Simulation summary

SnGe2O6 (101) surface (space group P42/mnm, #136) / r2SCAN+rVV10 / surface energy: 1.22 J/m2
Ta3Te4 (space group P63/m) / Eliashberg theory (on r2SCAN's linear response, with PBEsol's spin-orbit correction) / Sommerfeld coefficient γ in r2SCAN, with any correction for spin-orbit coupling: 12.10 mJ/(mol K²) / superconducting temperature by anisotropic Eliashberg theory in r2SCAN, with any correction for spin-orbit coupling: 4.6 K / electron-phonon coupling λ: 0.79 / superconducting temperature by isotropic Eliashberg theory: 3.0 K / spread of the superconducting gap over the Fermi surface in r2SCAN, with any correction for spin-orbit coupling: 155 % / London penetration depth without defects in r2SCAN, with any correction for spin-orbit coupling: 136 nm
AgMg2AlS4 (space group I-42m) / r2SCAN meta-GGA / lattice thermal conductivity in its best direction at 300 K by the Boltzmann equation in r2SCAN: 3.82 W/(m K) / mean lattice thermal conductivity with one isotope of each element at 300 K by the Boltzmann equation in r2SCAN: 3.72 W/(m K) / share of the heat-carrying phonons' scattering that is by four-phonon collisions at 300 K by the Boltzmann equation in r2SCAN: 23.2 % / free path beyond which half of the heat is carried at 300 K by the Boltzmann equation in r2SCAN: 42.2 nm / lattice thermal conductivity along a at 300 K by the Boltzmann equation in r2SCAN: 3.61 W/(m K) / lattice thermal conductivity along b at 300 K by the Boltzmann equation in r2SCAN: 3.61 W/(m K)
IrGeAs (space group Pmn21, #31) / r2SCAN meta-GGA / formation energy: -0.41 eV/atom
Co5Ir (space group C2/m, #12) / r2SCAN meta-GGA / formation energy: 0.02 eV/atom
Zn2Ge2SbAs3 (space group C2, #5) / HSE06 hybrid DFT / magnetic moment: 0.00 μB/atom
Y4Ni3Al (space group Pmm2, #25) / r2SCAN meta-GGA / volume: 21.2 Å³/atom
Ti3GeO (space group Cmcm, #63) / r2SCAN meta-GGA / density: 5.79 g/cm³ / energy above competing phases: 6 meV/atom / cohesive energy: 5.70 eV/atom / states at Fermi level: 0.46 per eV per atom
Sr2CoTeO6 (space group R-3, #148) / r2SCAN+U, with HSE06's ε∞ / static dielectric constant: 15.6
Ho2C2Te (space group C2/m, #12), temperature: 300, grain: 1 / Boltzmann equation in r2SCAN (remark: without scattering by electrons; metallic, and in good metals electrons carry most of the heat; the lattice part leaves out scattering by electrons, so may be too high) / mean lattice thermal conductivity at 300 K by the Boltzmann equation in r2SCAN: 6.70 W/(m K) / lattice thermal conductivity in its worst direction at 300 K by the Boltzmann equation in r2SCAN: 5.99 W/(m K) / ratio of the best direction's lattice thermal conductivity to the worst's at 300 K by the Boltzmann equation in r2SCAN: 1.26 / mean lattice thermal conductivity in grains of 1 nm at 300 K by the Boltzmann equation in r2SCAN: 0.555 W/(m K)
Ta4SiC2 (space group Cmcm, #63) / linear response in r2SCAN / electron-phonon coupling λ in r2SCAN: 0.46
Ti3GeO8 (101) surface (space group C222, #21) / r2SCAN meta-GGA / surface energy: 0.79 J/m2